Simulation summary

With DFT (PBE), we obtain for TaW2N3 (space group P-6m2) a lattice parameter along the a axis of 2.899 Å, a unit-cell parameter c of 8.668 Å, a density of 15.54 g/cm^3, a nearest-neighbor distance averaged over all atoms of 2.207 Å, a distance from tantalum to the closest atom in its first coordination shell of 2.226 Å and a first-shell Ta bond distance (max.) of 2.226 Å.
Calculations on Sb₄S₃Te₃ (space group C2/m, no. 12) with PET-OMat-S (machine-learned potential) (remark: doubtful: it includes the strain energy of another functional's geometry) yield a formation energy per atom of -0.13 eV/atom.
Calculations on RuCo₃GeSi₃ (space group R3, no. 146) (+1.5% (0001) biaxial strain) with DFT (PBEsol) yield a lattice parameter along the a axis of 6.446 Å, a unit-cell parameter c of 7.829 Å, a density of 7.687 g/cm^3, a nearest-neighbor distance averaged over all atoms of 2.326 Å, a distance from silicon to the closest atom in its first coordination shell of 2.314 Å and a first-shell Si bond distance (max.) of 2.896 Å.
Calculations on In₂AgCu (space group P6̄m2, no. 187) with DFT (PBEsol) (remark: without LO-TO splitting) yield a highest optical phonon frequency at Γ of 186 cm-1.
With PET-OMAD-S (machine-learned potential), we obtain for zinc-blende GaSb (ε_[111] = +3%, uniaxial) a minimum optical phonon frequency ω_min at the Γ point (imaginary modes negative) of 204.5 cm-1.
Calculations on BaSrHfPbO₆ (space group F4̄3m, no. 216) with DFT (PBE) yield a conduction-band effective mass of 0.33 m_0.
Calculations on MoNb5CN5 (space group P3m1) (at 8 GPa) with r2SCAN meta-GGA yield a density of states within about 0.4 eV of the Fermi energy of 0.469 states/eV per atom.
With PBE+D3(BJ), we obtain for WMoS3Se (space group P3m1) (+3% uniaxial strain along [1-100], other dimensions held) a nearest-neighbor distance averaged over all atoms of 2.430 Å, a distance from tungsten to the closest atom in its first coordination shell of 2.410 Å and a first-shell W bond distance (max.) of 2.547 Å.